Crystal, Space group, System, measured, Functional, Remark, E_vac − E_CBM [eV]
monoclinic K5H3F2 (010) surface, #12, 7.7 Å thick, -, MS1, -, 0.63
orthorhombic IrPTe (001) surface, #61, 12.2 Å thick, -, r²SCAN, -, 4.34
HfO2, C2/m, "(100) surface, 7.7 Å film", HfO2 (phase not stated): electron affinity 2.5 eV, OFR2, -, 2.80
tetragonal Cs4RhO4 (100) surface, #87, 12.9 Å thick, -, HSE, not the ground state, 0.97
RbHgF2Br, P21/m, "(110) surface, 7.8 Å film", -, DFT-LDA, -, 3.91
InAl3AsSb3, Cm, "(010) surface, 4.3 Å film", -, HSEsol, -, 3.56
tetragonal AgBGeO4 (100) surface, #82, 12.1 Å thick, -, HLE17, -, 4.28
rhombohedral Nb2O3 (0001) surface, #148, 9.6 Å thick, -, HSE, -, 4.23
PtSSe, R-3m, "sheet, 1 layer", -, optB88-vdW, doubtful, 4.15
K2CdSiTe4, I-42m, "(100) surface, 12.7 Å film", -, HSE, -, 3.63
BaAl2S4, I422, "(100) surface, 3.8 Å film", -, GGA-PBEsol, -, 2.78
tetragonal LaVO4 (001) surface, #88, 8.9 Å thick, -, HSE, -, 3.24
Na2Tl3Br5, C2/m, "(110) surface, 8.4 Å film", -, GGA-PBEsol, -, 2.50
CoCl3, -, "neutral Cl vacancy in a sheet, 32-atom cell", -, N12-SX, "doubtful: the run may have ended in a false, metastable or unconverged electronic or spin state", 4.70
TlAlPo2, I4/mcm, "(101) surface, 5.4 Å film", -, HSE12, -, 3.27
tetragonal Cs2PoCl2Br4 (101) surface, #139, 12.5 Å thick, -, r2SCAN+SOC, -, 4.24